Within HSE06 ΔSCF on r2SCAN+rVV10 geometries, a Cl atom (bonded to Al of the surface; Cl-surface Al 2.13 Å) of reacted SiH2Cl2 (split into SiH2 (on O) and 2 × Cl (on Al)) on bare α-Al2O3(0001) (coverage 0.73 per nm²) (remark: its lab check passed, but had no case like this; other products may be lower) is found to have a Cl 2p3/2 core-electron binding energy (CEBE) from the adsorbate-free substrate's vacuum level on a scale anchored to one measured line of 202.80 eV.
A Cl atom (in ClSi; bonded to Si) of reacted Si2Cl6 (split into ClSi (on Ru), 3 × Cl (on Ru) and Cl2Si (on Ru)) on Ru(0001) (clean surface) (coverage = 0.99/nm2) was studied in r2SCAN ΔSCF on r2SCAN+rVV10 geometries (remark: its lab check passed, but had no case like this; other products may be lower), where its binding energy of the Cl 2p3/2 photoemission line (zero at the Fermi level, calibrated using one measured line) equals 199.27 eV.
Within PBEsol ΔSCF on r2SCAN+rVV10 geometries, a Cl atom (bonded to Hf; one of 4 alike) of intact adsorbed HfCl4 on amorphous Si3N4 with 4.3 NH2 and 4.3 NH per nm² (coverage 0.86 per nm²) (remark: its lab check passed, but had no case like this; one small patch, and a learned potential made the glass; the surface is metastable, as it has a lower form) is found to have a Cl 2p3/2 core-electron binding energy (CEBE) from the adsorbate-free substrate's vacuum level on a scale anchored to one measured line of 202.43 eV.
Within HSE06 ΔSCF on r2SCAN+rVV10 geometries, a Cl atom (bonded to Si of the surface) of reacted ClF3 (split into Cl (on Si) and 3 × F (on Si)) on Si(100)-(2×1), with one NH2 and one H on each dimer, and every NH2 on the same side of the row (coverage 0.85 per nm²) (remark: other products may be lower) is found to have a Cl 2p3/2 core-electron binding energy (CEBE) from the adsorbate-free substrate's vacuum level on a scale anchored to one measured line of 204.11 eV.